Calculated properties

r2SCAN meta-GGA gives C1 Sc1 Se1 Zr1 (P-3m1, trigonal) a shear modulus of 100 GPa, a Young's modulus of 243 GPa, a Poisson ratio of 0.21, a density of 5.73 g/cm³, a hydrostatic bulk modulus of 140 GPa and a universal anisotropy index of 0.01. r2SCAN meta-GGA gives As3 Ni1 Zr5 (P6_3/mcm, hexagonal) a formation energy of -1.00 eV per atom. HSE06 hybrid DFT gives C2H6N4S (P-1, triclinic) a calculated least direct gap of 5.64 eV and a calculated band gap with spin-orbit coupling of 5.60 eV. r2SCAN meta-GGA gives F6 Pd1 Zr1 (R-3, rhombohedral) a mean Bader basin volume (Pd) of 14.9 Å³, a mean Bader basin volume (Zr) of 9.9 Å³ and a mean Bader basin volume (F) of 16.0 Å³. r2SCAN meta-GGA gives Hf3 O8 Ti1 (P-1, triclinic) a hydrostatic bulk modulus of 176 GPa. r2SCAN meta-GGA gives Na2MgF4 (Pbam) an electron effective mass of 0.58 electron masses. r2SCAN meta-GGA predicts that Ge1 Pt1 Y1 (P-6m2, hexagonal) has a nearest neighbours (Pt–Ge) of 2.52 Å and a nearest neighbours (Y–Pt) of 3.10 Å. r2SCAN meta-GGA gives MgTi3Ni4 (R-3m) a unscreened plasma energy of free electrons of 3.02 eV, a least unscreened plasma energy over polarisations of 2.47 eV, a lowest plasmon of 15.25 eV, a sunlight absorbed by an opaque piece of 44 %, a daylight through a 10 nm film of 27 % and a width of hyperbolic range of 0.00 eV.